DFT results

| compound | symmetry | theory | thermal expansion coefficient along the c axis at room temperature from a machine-learned potential [ppm/K] |
|---|---|---|---|
| Al3Ga2Mo | P6322 | a learned potential, quasi-harmonic to first order, on a structure that the potential relaxed and DFT didn't | 9.2 |
| RuMgSb | P4/nmm | a learned potential, quasi-harmonic to first order, on a structure that the potential relaxed and DFT didn't | 14.8 |
| LaKS2 | Fd-3m | a learned potential, quasi-harmonic to first order, on a structure that the potential relaxed and DFT didn't | 13.1 |
| NiTi2Zr3Sb3 | P63/mcm | a learned potential, quasi-harmonic to first order, on a structure that the potential relaxed and DFT didn't | 12.4 |
| Co6MgY4Ge6 | Im-3m | PET-OMAD, quasi-harmonic to first order, on a structure that the potential relaxed and DFT didn't | 10.8 |
| ZnPd5Mg2B2 | P4/mbm | a learned potential, quasi-harmonic to first order, on a structure that the potential relaxed and DFT didn't | 5.0 |
| Y5Ge3 | P63/mcm | PET-OMAD, quasi-harmonic to first order, on a structure that the potential relaxed and DFT didn't | 10.8 |
| CuZr2Sb3 | P-4m2 | a learned potential, quasi-harmonic to first order, on a structure that the potential relaxed and DFT didn't | 5.9 |
| K3YB2O6 | Pbcn | a learned potential, quasi-harmonic to first order, on a structure that the potential relaxed and DFT didn't | -2.1 |
| Co4Cu3CaO12 | Im-3 | a learned potential, quasi-harmonic to first order, on a structure that the potential relaxed and DFT didn't | 6.8 |
| InNi4Li | F-43m | a learned potential, quasi-harmonic to first order, on a structure that the potential relaxed and DFT didn't | 13.0 |
| Zr3Ni3Sb4 | I-43d | a learned potential, quasi-harmonic to first order, on a structure that the potential relaxed and DFT didn't | 10.5 |
| Ga3W2Hf3H | P63/mcm | a learned potential, quasi-harmonic to first order, on a structure that the potential relaxed and DFT didn't | 10.4 |
| skutterudite Ru4SrSb12 | - | a learned potential, quasi-harmonic to first order, on a structure that the potential relaxed and DFT didn't | 8.7 |
| Y3MgRh4 | Im-3m | a learned potential, quasi-harmonic to first order, on a structure that the potential relaxed and DFT didn't | 9.8 |
| InDy3N | Pm-3m | a learned potential, quasi-harmonic to first order, on a structure that the potential relaxed and DFT didn't | 8.3 |
| TiNb2Ge2 | P4/mbm | a learned potential, quasi-harmonic to first order, on a structure that the potential relaxed and DFT didn't | 7.0 |
| AgCaSb | F-43m | a learned potential, quasi-harmonic to first order, on a structure that the potential relaxed and DFT didn't | 16.9 |
| PbTi2C | P63/mmc | a learned potential, quasi-harmonic to first order, on a structure that the potential relaxed and DFT didn't | 9.4 |
| Sn12Pt4Ba | Im-3 | a learned potential, quasi-harmonic to first order, on a structure that the potential relaxed and DFT didn't | 9.8 |
| Al3MoB8 | Fmmm | a learned potential, quasi-harmonic to first order, on a structure that the potential relaxed and DFT didn't | 13.8 |
| Tl4La3Ge | I4/mcm | a learned potential, quasi-harmonic to first order, on a structure that the potential relaxed and DFT didn't | 12.7 |
| Rh3Ce4 | I-43d | a learned potential, quasi-harmonic to first order, on a structure that the potential relaxed and DFT didn't | 9.2 |